According to HSE06@PBE, montroydite (mercury monoxide) (space group Pnma) (+0.75% uniaxial strain parallel to [100]) has a theoretical smallest direct gap of 2.595 eV. According to evGW0@r2SCAN, ordered InTe0.5Se0.5 (space group P6_3mc) has a theoretical smallest direct gap of 1.132 eV.